Computed values

Calculations on the (0 0 1) face of PdTeI (P42/mmc) (11.2 Å slab) with WC yield a density of states within about 0.2 eV of the Fermi energy of 0.276 states/eV per atom.

With HSE06 hybrid DFT, we obtain for potassium substituting for strontium (next to 1 Au and 2 Pd) in Sr8Pd5Au (I-4) (on 1 of 16 sublattice sites) a density of states within about 0.4 eV of the Fermi energy of 0.387 states/eV per atom.

With DFT (PBEsol), we obtain for W substituting for Y (site 2 of 2) in cubic Y2O3 (Ia-3) (1 in 16) a cell spin magnetic moment of 3 Bohr magnetons.

With PET-OMat-S (machine-learned potential), we obtain for the (1 0 0) face of TaCo2Al5 (I4/mmm) (5.8 Å slab) a surface formation energy of 2.02 J/m².

With r2SCAN meta-GGA, we obtain for magnesium substituting for indium (site 1 of 2) in ZnIn2GeO6 (R3) (on 1 of 8 sublattice sites) a cell spin magnetic moment of 1 Bohr magnetons and a max. atomic spin moment m_s of 0.062 Bohr magnetons.

Calculations on aluminum substituting for zinc (4-fold site) in CrZnSF5 (P1) (on 1 of 4 sublattice sites) with rMS-RPBEl (remark: doubtful: the run may have ended in a false, metastable or unconverged electronic or spin state) yield a theoretical max. energy gap near E_F of 0.984 eV and a theoretical E_gap (HOMO-LUMO) of 0.984 eV.

With rev-vdW-DF2, we obtain for gallium substituting for boron in Sc2Rh5CuB2 (P4/mbm) (on 1 of 8 sublattice sites) (remark: doubtful: it includes the strain energy of another functional's geometry) an energy of substitution of 1.07 eV.

With OFR2, we obtain for a neutral C interstitial in Ir7Ga (Fm-3m) (32-atom cell, Ga-rich) (remark: doubtful: it includes the strain energy of another functional's geometry) a formation energy of 2.51 eV.

With MACE-MPA-0 (machine-learned potential), we obtain for V12Ga2NiPd (Fm-3) an enthalpy of formation of -0.17 eV/atom.

Calculations on Y substituting for Zr in Zr4RhGe (I422) (1 in 16) with r²SCAN+SOC yield a density of states within about 0.4 eV of the Fermi energy of 0.936 states/eV per atom.

Calculations on Zr5Ti5Ge6 (Amm2) with HSE06 hybrid DFT yield a density of states within about 0.4 eV of the Fermi energy of 0.410 states/eV per atom.

Calculations on antimony substituting for magnesium in Mg6SiO8 (Fm-3m) (on 1 of 12 sublattice sites) with PBEsol+D3 (remark: doubtful) yield a cell spin magnetic moment of 0.278 Bohr magnetons and a max. atomic spin moment m_s of 0.119 Bohr magnetons.

Calculations on Nb3ReSe8 (Cm) with r²SCAN+rVV10 yield a density of states within about 0.4 eV of the Fermi energy of 0.414 states/eV per atom.

Calculations on the (11-20) face of Pd5AgSn3 (P63/mcm) (7.9 Å slab) with HSE06 hybrid DFT (remark: doubtful: it includes the strain energy of another functional's geometry) yield a surface formation energy of 1.19 J/m².

With r²SCAN+SOC, we obtain for platinum substituting for palladium in VPd2Ag (P4/mmm) (on 1 of 16 sublattice sites) an energy of substitution of -0.48 eV.

With GAM, we obtain for the (10-10) face of Cu7Zn2 (P-62m) (18.0 Å slab) (remark: doubtful) a density of states within about 0.2 eV of the Fermi energy of 0.353 states/eV per atom.

Calculations on a (010) film of Ca2Ga3Al (about 9 Å thick (on the ordered crystal's own axes)) with r²SCAN-L yield a theoretical band gap E_g of 0.00 eV.

With SOGGA, we obtain for Ag substituting for Mn (next to 1 Fe, 1 Mn, 8 Ni and 2 Pt) in Mn2Fe3Pt3Ni8 (Pm) (1 in 4) a density of states within about 0.4 eV of the Fermi energy of 0.975 states/eV per atom, a degree of spin polarisation around E_F of -25.23 %, a cell spin magnetic moment of 38.65 Bohr magnetons and a max. atomic spin moment m_s of 3.430 Bohr magnetons.

With SCAN+rVV10, we obtain for a neutral boron interstitial defect in Sb3Te2S (P-3m1) (48-atom supercell, elemental reference states) (remark: doubtful: it includes the strain energy of another functional's geometry) a formation energy of 2.36 eV.

Calculations on the (1 1 0) face of BaSr3Zn2 (C2/m) (12.8 Å slab) with HSE06 hybrid DFT (remark: doubtful: it includes the strain energy of another functional's geometry) yield a surface formation energy of 0.48 J/m².

Calculations on the (10-10) surface of MgS (P63mc) (6.9 Å film) with DFT (PBEsol) yield a CBM depth below vacuum of 3.84 eV.

With HSE06 hybrid DFT, we obtain for the (111) surface of Sc2Ni6B (Fm-3m) (13.0 Å film) a density of states within about 0.2 eV of the Fermi energy of 0.353 states/eV per atom.

With HSE06 hybrid DFT, we obtain for the (10-11) surface of Ti3Al (P63/mmc) (16.8 Å film) an electron work function of 3.93 eV.

With r²SCAN+D3(BJ)-ATM, we obtain for gold substituting for titanium in 1T-TiSe2 (P-3m1) (on 1 of 9 sublattice sites) an energy of substitution of 4.88 eV.

Calculations on ZrVMoGa4 (I-4m2) with DFT (PBEsol) yield a longitudinal sound velocity v_l (polycrystalline) of 5.902 km s⁻¹, a transverse elastic wave velocity in the polycrystal of 3.374 km s⁻¹ and a Debye temperature from elastic constants of 448.6 K.

With HSE06 hybrid DFT, we obtain for the (0 1 0) face of LiAg3Ru2O6 (C2/m) (4.4 Å slab) an E_vac − E_VBM of 5.83 eV.

With N12, we obtain for a neutral nitrogen interstitial defect in LaPd6Cu6 (C2/m) (26-atom supercell, elemental reference states) (remark: doubtful: it includes the strain energy of another functional's geometry) a formation energy of 1.63 eV.

Calculations on Cu2AgAuGa4O8 (C2/m) with DFT (PBEsol) yield an average electron effective mass of 0.65 m_e.

Calculations on V2Pt3 (I4/mmm) with r²SCAN+SOC (remark: doubtful: it includes the strain energy of another functional's geometry) yield an enthalpy of formation of -0.58 eV/atom.

With r2SCAN meta-GGA, we obtain for Cl substituting for Se in RbAg3Se2 (P-3m1) (1 in 12) a cell spin magnetic moment of 1 Bohr magnetons and a max. atomic spin moment m_s of 0.157 Bohr magnetons.

With PET-MAD-S 1.6 (machine-learned potential), we obtain for ZrSc7Pt4Zn2 (R-3m) (far pair) an E_int of the pair (< 0 for attraction) of 0.000 eV.

With DFT-LDA, we obtain for the (110) surface of NiAl4 (I4/mmm) (7.8 Å film) an electron work function of 4.57 eV.